DFT results

2H-tantalum disulphide, O_S defect, 1/16 substitution | r2SCAN+D3(BJ) | lattice constant a: 3.299 Å | lattice constant c: 12.10 Å | mean distance from the doped site to its 3 nearest neighbours: 2.068 Å | change in volume per atom: -1.244 %
PtS3Se3Sn2 (space group P3m1, No. 156), Ga_Sn defect (site 1 of 2), doped with 12.5% gallium | DD-RSH-CAM | computed gap between filled and empty levels: 0.000 eV
PdPt2Zn3Zr3 (space group P-62m, No. 189), (10-10) face, slab thickness = 18.6 Å | DFT (LDA) (remark: doubtful: it includes the strain energy of another functional's geometry) | surface energy: 2.49 J/m2
Sn2TiO4 (space group P42/mbc), W substituting for Ti, 1 in 4 | hybrid DFT (HSE06) | computed gap between filled and empty levels: 0.000 eV | largest spin moment on one atom: 0.391 μB
LaMnO6Sb (space group P312, No. 149), (11-20) face, slab thickness = 10.2 Å | vdW-DF-cx | computed band gap: 0.68 eV
LaAgO (space group P4/nmm) | MS0 (remark: doubtful: it includes the strain energy of another functional's geometry) | energy of formation: -2.12 eV/atom
Ru2NiAl3 (space group P4/mmm), (110) surface, 6.3 Å film | DFT (r2SCAN) | density of states within about 0.2 eV of the Fermi level: 0.561 states/eV per atom
Fe5Sn (space group P-3m1, No. 164), (10-10) face, slab thickness = 10.6 Å | DFT (r2SCAN) | work function: 3.89 eV